Be₄Sn₄P₄BiSb₃ (#1); AM05 (remark: doubtful: it includes the strain energy of another functional's geometry); energy of mixing ΔE_mix (reference states: BeSnPBi and BeSnPSb, both in space group Cc): 1.098 meV/atom
Be₄Sn₄P₄Bi₃Sb (#1); SCAN+rVV10 (remark: doubtful: it includes the strain energy of another functional's geometry); energy of mixing ΔE_mix (reference states: BeSnPBi and BeSnPSb, both in space group Cc): 1.092 meV/atom